Calculated properties

A surface O atom (bonded to H and Si, and to Y of the adsorbate; donating an H bond to O; 0.1 Å below the adsorbate-free surface's top heavy atom) beside the adsorbed product of the step O-H* + Y(MeCp)3 → O-Y(MeCp)2* + MeCpH on SiO2(101) (α-cristobalite, single SiOH: 4.9 nm⁻²) (coverage 0.61 per nm²) was studied in PBEsol ΔSCF on r2SCAN+rVV10 geometries (remark: its lab check passed, but had no case like this; the product may have lower forms), where its BE(O 1s) relative to E_vac of the surface prior to adsorption (single-line experimental calibration) equals 538.96 eV and its binding energy offset of the oxygen 1s photoemission peak from the substrate's own peak equals 1.02 eV.
Within PBEsol ΔSCF on r2SCAN+rVV10 geometries, an O atom (bonded to S; accepting an H bond from O) of intact adsorbed SO2 on amorphous HfO2 bearing 6.7 OH groups per square nanometer (coverage 0.84 per nm²) (remark: its lab check passed, but had no case like this; one small patch, and a learned potential made the glass) is found to have a BE(O 1s) relative to E_vac of the surface prior to adsorption (single-line experimental calibration) of 535.72 eV and a binding energy offset of the oxygen 1s photoemission peak from the substrate's own peak of 1.20 eV.
A surface O atom (bonded to 3 Zr, and to O of the adsorbate; 0.6 Å below the adsorbate-free surface's top heavy atom) beside adsorbed atomic O on pristine monoclinic ZrO2(-111) (coverage 0.75 per nm²) was studied in PBEsol ΔSCF on r2SCAN+rVV10 geometries (remark: its lab check passed, but had no case like this; less sure, as electrons probably drifted into a level that the hole pulls down), where its BE(O 1s) relative to E_vac of the surface prior to adsorption (single-line experimental calibration) equals 537.79 eV and its binding energy offset of the oxygen 1s photoemission peak from the substrate's own peak equals 2.45 eV.